| Crystal | Symmetry | Functional | Result |
|---|---|---|---|
| ScRh6SiP3 | P-6 | r2SCAN | mean Bader effective charge Q_B of Sc 1.71 e; mean Bader effective charge Q_B of Rh -0.32 e; mean Bader effective charge Q_B of Si 0.78 e; mean Bader effective charge Q_B of P -0.18 e |
| C13H16N6O | P-1 | r2SCAN+rVV10 | mean Bader effective charge Q_B of C 0.48 e; mean Bader effective charge Q_B of H 0.17 e; mean Bader effective charge Q_B of O -1.19 e; mean Bader effective charge Q_B of N -1.31 e |
| Ba2CaAu2 | P4/mbm | r2SCAN | mean Bader effective charge Q_B of Ba 1.12 e; mean Bader effective charge Q_B of Ca 0.83 e; mean Bader effective charge Q_B of Au -1.54 e |
| LaRuB2 | Cmcm | r2SCAN | mean Bader effective charge Q_B of La 1.23 e; mean Bader effective charge Q_B of Ru -0.66 e; mean Bader effective charge Q_B of B -0.28 e |
| C6H8B2O4 | P-1 | r2SCAN+rVV10 | mean Bader effective charge Q_B of C -0.26 e; mean Bader effective charge Q_B of H 0.34 e; mean Bader effective charge Q_B of B 2.30 e; mean Bader effective charge Q_B of O -1.45 e |
| C22H34Cu2I2O4S4 | C2/m | r2SCAN+rVV10 | mean Bader effective charge Q_B of Cu 0.41 e; mean Bader effective charge Q_B of H 0.05 e; mean Bader effective charge Q_B of C 0.14 e; mean Bader effective charge Q_B of O -1.13 e; mean Bader effective charge Q_B of S -0.04 e; mean Bader effective charge Q_B of I -0.51 e |
| Cs2KU2Si4O14 | P2/m | r2SCAN+U | mean Bader effective charge Q_B of Cs 0.90 e; mean Bader effective charge Q_B of K 0.85 e; mean Bader effective charge Q_B of U 2.82 e; mean Bader effective charge Q_B of Si 3.33 e; mean Bader effective charge Q_B of O -1.55 e |
| CuPdSe | C2/m | r2SCAN | mean Bader effective charge Q_B of Cu 0.33 e; mean Bader effective charge Q_B of Pd -0.01 e; mean Bader effective charge Q_B of Se -0.32 e |
| Sr3CoNbO7 | I41cd | r2SCAN+U | mean Bader effective charge Q_B of Sr 1.61 e; mean Bader effective charge Q_B of Co 1.67 e; mean Bader effective charge Q_B of Nb 2.85 e; mean Bader effective charge Q_B of O -1.33 e |
| Ca2Ir2B | Immm | r2SCAN | mean Bader effective charge Q_B of Ca 1.31 e; mean Bader effective charge Q_B of Ir -1.32 e; mean Bader effective charge Q_B of B 0.01 e |
| Pd6GeAs2 | P-62m | r2SCAN | mean Bader effective charge Q_B of Pd -0.10 e; mean Bader effective charge Q_B of Ge 0.47 e; mean Bader effective charge Q_B of As 0.05 e |
| La2MnRh4Sb3 | P-4m2 | r2SCAN | mean Bader effective charge Q_B of La 1.58 e; mean Bader effective charge Q_B of Mn 0.65 e; mean Bader effective charge Q_B of Rh -0.91 e; mean Bader effective charge Q_B of Sb -0.06 e |